DFT results

r2SCAN on HSE06 geometries run on baddeleyite-type HfO2, W–vacancy defect pair (W_Hf–Vac_O), charge -1, spin 3/2, on the O site with 3 Hf at a mean 2.08 Å, about C1 symmetry, nucleus: W with 5 O at 2.02 to 2.68 Å, part of the defect and with the most spin (remark: transition-metal guests' couplings missed their lab check; the orbital term is left out, and may be large; the isotropic part lacks core polarization; in a test radical the isotropic part was over 25% off the all-electron value) finished: anisotropic ¹⁸³W hyperfine coupling constant b (A∥ = a + 2b) = 1.34 MHz
PBEsol on HSE06 geometries run on HfZrO4 (Pc), W on Hf's site next to interstitial O, polar orthorhombic phase, Hf and Zr in alternate (001) planes, charge +1, spin 1/2, about C1 symmetry, nucleus: W with 7 O at 1.91 to 2.10 Å, part of the defect, 1.95 Å from the atom with the most spin (remark: transition-metal guests' couplings missed their lab check; this charge is never the stable one; the isotropic part lacks core polarization) finished: anisotropic ¹⁸³W hyperfine coupling constant b (A∥ = a + 2b) = 1.02 MHz